DFT results

| crystal | case | functional | remark | result |
|---|---|---|---|---|
| single W-for-Co substitution 3.0 Å under the mixed Co–Si termination of CoSi(100) | - | RPBE on rescaled rev-vdW-DF2 geometries | the same calculation in rev-vdW-DF2 missed its lab check on pure metals; the clean slab may be magnetic | substitution energy of W for Co relative to solid W and ferromagnetic bulk Co 2.07 eV |
| one H-for-Si substitution 2.5 Å deep in tetragonal WSi2(112) with Si termination | H sits at the side of the vacancy, whose formation is included | r2SCAN+rVV10 on rescaled rev-vdW-DF2 geometries | the same calculation in rev-vdW-DF2 missed its lab check on pure metals | substitution energy (H taken from gaseous ½ H2, Si returned to solid Si) 1.74 eV; energy of the impurity at this site relative to the same kind of site 4.4 Å deep (negative means more stable here) -0.51 eV |
| Cu in place of one Ir atom in the top plane of the Ir(100) surface | - | BEEF-vdW on rescaled rev-vdW-DF2 geometries | the same calculation in rev-vdW-DF2 missed its lab check on pure metals; the real surface reconstructs, unlike this one | energy to replace one iridium atom with copper using the elemental solids as reservoirs -0.20 eV; energy of the impurity at this site relative to the same kind of site 3.8 Å deep (negative means more stable here) -0.70 eV |
| Si-substituted Al3Ta(110) (Al-terminated, one Al → Si, site depth 5.3 Å) | - | RPBE on rescaled rev-vdW-DF2 geometries | the same calculation in rev-vdW-DF2 missed its lab check on pure metals | energy to replace one aluminum atom with silicon using the elemental solids as reservoirs 0.28 eV |
| substitutional B at the Ru site 0.2 Å below the Ru/Si-terminated (110) surface of CsCl-type RuSi | B moves off-site on relaxation | r2SCAN+rVV10 on rescaled rev-vdW-DF2 geometries | the same calculation in rev-vdW-DF2 missed its lab check on pure metals | substitution energy E_sub with BH3 gas minus 3/2 H2 as the B reservoir and solid Ru as the Ru reservoir 1.49 eV; energy of the impurity at this site relative to the same kind of site 4.2 Å deep (negative means more stable here) -1.77 eV |
| Nb(110) with one Nb atom 2.2 Å below the surface replaced by Sn | - | RPBE on rescaled rev-vdW-DF2 geometries | the same calculation in rev-vdW-DF2 missed its lab check on pure metals | substitutional energy of Sn at the Nb site (reference states: crystalline α-Sn and Nb) -0.07 eV; energy of the impurity at this site relative to the same kind of site 4.6 Å deep (negative means more stable here) 0.49 eV |
| single Sb-for-Al substitution 2.1 Å under the mixed Al–Ni termination of NiAl(110) | - | RPBE on rescaled rev-vdW-DF2 geometries | the same calculation in rev-vdW-DF2 missed its lab check on pure metals | substitution energy E_sub with SbH3 gas minus 3/2 H2 as the Sb reservoir and solid Al as the Al reservoir 0.87 eV; energy of the impurity at this site relative to the same kind of site 4.2 Å deep (negative means more stable here) -0.20 eV |
| Cu(111) with one Cu atom 2.1 Å below the surface replaced by Sb | - | rev-vdW-DF2 | this method missed its lab check on pure metals | substitution energy E_sub with SbH3 gas minus 3/2 H2 as the Sb reservoir and solid Cu as the Cu reservoir -0.72 eV; energy of the impurity at this site relative to the same kind of site 4.1 Å deep (negative means more stable here) 0.01 eV |
| PtSi(011) slab with one S atom substituted at the Pt site 1.0 Å below its Si-terminated surface | sulfur atom shifts off its nominal site on relaxing, crystal axes b < a < c | r2SCAN+rVV10 on rescaled rev-vdW-DF2 geometries | the same calculation in rev-vdW-DF2 missed its lab check on pure metals | substitution energy of S for Pt (S referenced to gas-phase H2S minus H2, Pt to solid Pt) 0.38 eV; energy of the impurity at this site relative to the same kind of site 4.0 Å deep (negative means more stable here) -2.87 eV |
| TaSi2(10-12) slab with one Ga atom substituted at the Ta site 3.3 Å below its Si-terminated surface | - | BEEF-vdW on rescaled rev-vdW-DF2 geometries | the same calculation in rev-vdW-DF2 missed its lab check on pure metals | substitution energy E_sub with GaH3 gas minus 3/2 H2 as the Ga reservoir and solid Ta as the Ta reservoir 2.18 eV; energy of the impurity at this site relative to the same kind of site 4.2 Å deep (negative means more stable here) -0.50 eV |
| W(100) with one W atom 3.1 Å below the surface replaced by Ga | - | BEEF-vdW on rescaled rev-vdW-DF2 geometries | the same calculation in rev-vdW-DF2 missed its lab check on pure metals | substitution energy E_sub with GaH3 gas minus 3/2 H2 as the Ga reservoir and solid W as the W reservoir -0.62 eV; energy of the impurity at this site relative to the same kind of site 4.6 Å deep (negative means more stable here) -0.41 eV |
| S-substituted CoAl(110) (one Al replaced in the terminating Al/Co plane) | - | RPBE on rescaled rev-vdW-DF2 geometries | the same calculation in rev-vdW-DF2 missed its lab check on pure metals | substitution energy of S for Al (S referenced to gas-phase H2S minus H2, Al to solid Al) 0.71 eV; energy of the impurity at this site relative to the same kind of site 4.1 Å deep (negative means more stable here) -2.15 eV |
| one Ru-for-Si substitution 2.5 Å deep in tetragonal MoSi2(112) with Si termination | - | r2SCAN+rVV10 on rescaled rev-vdW-DF2 geometries | the same calculation in rev-vdW-DF2 missed its lab check on pure metals | energy to replace one silicon atom with ruthenium using the elemental solids as reservoirs 2.22 eV; energy of the impurity at this site relative to the same kind of site 4.4 Å deep (negative means more stable here) -0.50 eV |
| ZrSi2(021) slab with one Mo atom substituted at the Zr site 4.6 Å below its Si-terminated surface | axes c < a < b | RPBE on rescaled rev-vdW-DF2 geometries | the same calculation in rev-vdW-DF2 missed its lab check on pure metals | energy to replace one zirconium atom with molybdenum using the elemental solids as reservoirs 1.76 eV |
| W in place of one Pt atom 2.3 Å below the Pt(111) surface | - | BEEF-vdW on rescaled rev-vdW-DF2 geometries | the same calculation in rev-vdW-DF2 missed its lab check on pure metals | energy to replace one platinum atom with tungsten using the elemental solids as reservoirs -1.91 eV |
| Ti occupying a single Si vacancy 4.2 Å below the MnP-type RhSi(011) surface with Si termination | crystal axes b, a, c in order of increasing length | RPBE on rescaled rev-vdW-DF2 geometries | the same calculation in rev-vdW-DF2 missed its lab check on pure metals | energy to replace one silicon atom with titanium using the elemental solids as reservoirs 1.09 eV |
| In-doped ferromagnetic Co(0001) (one Co site substituted, 1.9 Å below the surface) | - | rev-vdW-DF2 | this method missed its lab check on pure metals | formation energy of substitutional In on the Co site relative to InH3(g) − 3/2 H2(g) and ferromagnetic Co(s) -0.80 eV; energy of the impurity at this site relative to the same kind of site 4.0 Å deep (negative means more stable here) 0.15 eV |
| single Ni-for-Co substitution 1.9 Å under the mixed Co–Si termination of CoSi2(110) | - | rev-vdW-DF2 | this method missed its lab check on pure metals | substitution energy (Ni taken from ferromagnetic solid Ni, Co returned to ferromagnetic solid Co) 0.00 eV; energy of the impurity at this site relative to the same kind of site 3.8 Å deep (negative means more stable here) -0.05 eV |
| one Mg atom replacing one Si atom 3.1 Å under the Si-terminated (111) face of TiSi2 in the C54 structure | unit cell with a < b < c | rev-vdW-DF2 | this method missed its lab check on pure metals; the clean surface is partly reconstructed | energy to replace one silicon atom with magnesium using the elemental solids as reservoirs 1.16 eV; energy of the impurity at this site relative to the same kind of site 4.4 Å deep (negative means more stable here) -0.19 eV |
| Cu in place of one Ir atom 0.6 Å below the Si-terminated IrSi(011) surface | axes b < a < c | r2SCAN+rVV10 on rescaled rev-vdW-DF2 geometries | the same calculation in rev-vdW-DF2 missed its lab check on pure metals | energy to replace one iridium atom with copper using the elemental solids as reservoirs 0.71 eV; energy of the impurity at this site relative to the same kind of site 3.5 Å deep (negative means more stable here) -0.07 eV |
| Cu in place of one Nb atom 4.1 Å below the Si-terminated NbSi2(10-12) surface | - | RPBE on rescaled rev-vdW-DF2 geometries | the same calculation in rev-vdW-DF2 missed its lab check on pure metals | energy to replace one niobium atom with copper using the elemental solids as reservoirs 3.23 eV |
| Sn-substituted NiSi2(111) (Si-terminated, one Si → Sn, site depth 4.6 Å) | - | BEEF-vdW on rescaled rev-vdW-DF2 geometries | the same calculation in rev-vdW-DF2 missed its lab check on pure metals | substitutional energy of Sn at the Si site (reference states: crystalline α-Sn and Si) 1.26 eV |
| O-doped stepped Rh(211) (one dopant atom on the Rh site 4.5 Å below the surface) | O moves off-site on relaxation | r2SCAN+rVV10 on rescaled rev-vdW-DF2 geometries | the same calculation in rev-vdW-DF2 missed its lab check on pure metals; the slab may have a lower magnetic state | substitution energy of O for Rh (O referenced to gas-phase H2O minus H2, Rh to solid Rh) 3.63 eV |
| Mo substituting for one Al atom at a depth of 2.7 Å in Al-terminated γ-TiAl(110) | Miller indices in the 4-atom cell setting | BEEF-vdW on rescaled rev-vdW-DF2 geometries | the same calculation in rev-vdW-DF2 missed its lab check on pure metals | energy to replace one aluminum atom with molybdenum using the elemental solids as reservoirs 0.81 eV; energy of the impurity at this site relative to the same kind of site 5.5 Å deep (negative means more stable here) 0.10 eV |
| substitutional Ti at the Rh site 0.2 Å below the Al/Rh-terminated RhAl(110) surface | - | RPBE on rescaled rev-vdW-DF2 geometries | the same calculation in rev-vdW-DF2 missed its lab check on pure metals | energy to replace one rhodium atom with titanium using the elemental solids as reservoirs 1.71 eV; energy of the impurity at this site relative to the same kind of site 4.3 Å deep (negative means more stable here) -0.61 eV |
| Ru(10-10) with one Ru atom 0.7 Å below the surface replaced by Sn | Sn moves off-site on relaxation | RPBE on rescaled rev-vdW-DF2 geometries | the same calculation in rev-vdW-DF2 missed its lab check on pure metals | substitutional energy of Sn at the Ru site (reference states: crystalline α-Sn and Ru) -1.18 eV; energy of the impurity at this site relative to the same kind of site 4.6 Å deep (negative means more stable here) -2.04 eV |
| Pd(111) with one Pd atom 4.5 Å below the surface replaced by Br | - | BEEF-vdW on rescaled rev-vdW-DF2 geometries | the same calculation in rev-vdW-DF2 missed its lab check on pure metals | Br_Pd defect formation energy with chemical potentials fixed by gas-phase HBr minus ½ H2 for Br and the elemental solid for Pd 1.46 eV |
| Ge in place of one Sc atom 2.6 Å below the Al/Sc-terminated Al3Sc(111) surface | - | r2SCAN+rVV10 on rescaled rev-vdW-DF2 geometries | the same calculation in rev-vdW-DF2 missed its lab check on pure metals | energy to replace one scandium atom with germanium using the elemental solids as reservoirs 2.92 eV; energy of the impurity at this site relative to the same kind of site 4.9 Å deep (negative means more stable here) -0.46 eV |
| substitutional O at the Ti site 3.1 Å below the Si/Ti-terminated TiSi(210) surface | axes b < c < a, O relaxes off the site | BEEF-vdW on rescaled rev-vdW-DF2 geometries | the same calculation in rev-vdW-DF2 missed its lab check on pure metals | substitution energy of O for Ti (O referenced to gas-phase H2O minus H2, Ti to solid Ti) 2.71 eV; energy of the impurity at this site relative to the same kind of site 5.1 Å deep (negative means more stable here) -0.80 eV |
| Ti(0001) with one Ti atom 2.2 Å below the surface replaced by W | - | BEEF-vdW on rescaled rev-vdW-DF2 geometries | the same calculation in rev-vdW-DF2 missed its lab check on pure metals; magnetic, but relaxed without spin | energy to replace one titanium atom with tungsten using the elemental solids as reservoirs 0.63 eV |
| N-doped stepped Mo(321) (one dopant atom on the Mo site 4.0 Å below the surface) | N moves off-site on relaxation | r2SCAN+rVV10 on rescaled rev-vdW-DF2 geometries | the same calculation in rev-vdW-DF2 missed its lab check on pure metals | substitution energy E_sub with NH3 gas minus 3/2 H2 as the N reservoir and solid Mo as the Mo reservoir 2.60 eV |
| Al on Ni's site in amorphous Ni50Ta50 | mean over sites | PBEsol on r2SCAN geometries | not checked against measurements; a learned potential made the glass; only 2 sites gave a value | substitutional energy with respect to bulk aluminum and bulk nickel -0.03 eV |